Compound; Space group; System; Method; Remark; Result
TiNbSiGe; Pmmm; -; r2SCAN+rVV10; doubtful: it includes the strain energy of another functional's geometry; formation energy from the elements -0.41 eV atom⁻¹
Ba₃Al₂HfO₈; Cm; -; DFT-PBEsol; -; formation energy from the elements -3.06 eV atom⁻¹
Rb₂Cs₂PBr; R3̄m; -; DFT (LDA); -; min. optical phonon freq. at Γ (imag. as negative) 31.94 cm^-1
AuCuPb4Sn4; C2; -1% biaxial strain in the (001) plane; DFT-PBE; -; "near-Fermi-level density of states (DOS, window half-width ≈ 0.2 eV) 0.479 states/eV per atom; elastic strain energy 1.294 meV per atom; ⟨σ∥⟩ (tension positive) -0.758 GPa"